Calculated properties

When interstitial F in a TiN(001)/m-ZrO2(010)/TiN(001) stack with an excess of 5.5 O per nm² (2.1 Å from the electrode's outer plane at interface 1, 9.2×10¹³ per cm²) is calculated with GGA-PBEsol (remark: one site in one model; includes a wider rearrangement of the stack; only its sign was checked against measurements), the change in n-type Schottky barrier height, ΔSBH_n (positive with rising EWF) is 0.03 eV.

When gaseous SeMeCl (name: chloro(methyl)selenium) is calculated with CCSD(T)//ωB97X-D3(BJ) (remark: not checked against measurements), the IE_v is 8.90 eV, the first adiabatic ionization energy is 8.83 eV, the EA_ad is 1.39 eV and the vertical detachment energy of the anion is 2.72 eV.

We ran HSE06 on r²SCAN+rVV10 geometries on wurtzite AlN with 33.3% Sc on the cation sublattice (stress-free, one quasi-random Al32Sc16N48 cell) (remark: this method missed its lab check) and found that its theoretical E_g (counting any defect levels) is 4.58 eV.

We ran PBE0-D3(BJ)//ωB97X-D3(BJ) on electron-impact ion-pair formation from gas-phase SiF2(OH)2 yielding SiF2(OH)⁺ and OH⁻ (remark: not checked against measurements) and found that its reaction threshold energy from thermochemistry at 0 K is 12.44 eV.

When wurtzite ZnO(0001), hydroxylated at 5.6 bridging OH per nm², with F substituted for 5.5 OH per nm² (1.08 nm² cell) is calculated with RPBE//r²SCAN+rVV10 (remark: the polar slab has an unscreened field), the change in vacuum level on surface modification, aligned to the potential in the slab interior is 2.47 eV.

When gaseous Rh(O2CH)⁻ (quartet, anion of: (formato)rhodium) is calculated with r²SCAN-D4//ωB97X-D3(BJ) (remark: the doublet is spin-contaminated, so the true gap may differ much; a ground state's spin is unsure), the E_elec(S = 1/2) − E_elec(S = 3/2) is 0.10 eV.

We ran optB88-vdW//rev-vdW-DF2 on CH3CH(CH3)O on Cu(111) (remark: the same calculation in rev-vdW-DF2 missed its lab check) and found that its energy of formation from CH4(g), H2O(g) and H2(g) is 1.54 eV.

We ran PBEsol (partly with r²SCAN force constants) + T-matrix and Boltzmann transport on Y on Si's site in diamond cubic Si [Fd-3m] (charge -1, Y relaxed off the site, no free-carrier scattering) (remark: the same calculation in r2SCAN missed its lab check on dopants that give free carriers; rough, as it's largely extrapolated to long waves; from a small supercell, whose images affect the defect strongly; rough, as it relaxed to another structure than r2SCAN's; that move may be an artifact of one k-point; rough, as its distortion may be an artifact of one k-point) and found that its phononic thermal conductivity at 300 K with 1 × 10²¹ defects per cubic centimetre is 12.6 W/m-K.

When TaCl5 on unpassivated, bare Mo(110) (coverage 0.89 per nm², reacted: split into TaCl3 (on Mo) and 2 × Cl (on Mo), 2 Ta-Cl bonds opened) is calculated with rev-vdW-DF2 (remark: the same calculation in r2SCAN+rVV10 missed its lab check; other products may be lower), the reactive adsorption energy relative to the gas-phase molecule (negative = exothermic) is -4.93 eV.

We ran optB88-vdW//rev-vdW-DF2 on the reaction Ti(N(CH3)2)3(Cp)* → Ti(N(CH3)2)3* + (Cp)* on Al-terminated γ-TiAl(110) (remark: the same calculation in rev-vdW-DF2 missed its lab check; no saddle, and the path may rise further) and found that its top of the proposed energy profile, referenced to the adsorbed reactant is 0.64 eV and its maximum energy along the proposed reaction path, relative to the gas-phase reactant is -0.55 eV.

We ran r²SCAN+rVV10 on a C atom (in C4H10AlO; bonded to H, O and 2 C) of the adsorbed product of the step N-H* + AlMe2(OiPr) → N-AlMe(OiPr)* + CH4 on NH2/NH-terminated β-Si3N4(0001) with 6.0 NH2 nm⁻² and 6.0 NH nm⁻² (coverage 0.67 per nm²) (remark: the product may have lower forms) and found that its bond distance R(C–H) is 1.10 angstrom, its bond distance R(C–O) is 1.43 angstrom, its shortest C-C bond distance is 1.52 angstrom, its max. C-C bond distance is 1.53 angstrom and its height above the topmost non-hydrogen atom of the adsorbate-free surface is 2.1 angstrom.

We ran optB88-vdW//r²SCAN+rVV10 on (cyclopentadienyl)tris(dimethylamido)hafnium adsorbed on a full inhibitor layer of 2,2,6,6-tetramethyl-3,5-heptanedione (enol) (bound by Hthd + OH* → C11H19O2* + H2O; 1.7 per nm²) on amorphous HfO2 with 6.7×10¹⁴ OH/cm² (1.19 nm² cell) (remark: not checked against measurements; one patch of a glass that a learned potential made) and found that its energy of molecular adsorption, with negative values meaning bound is -1.01 eV.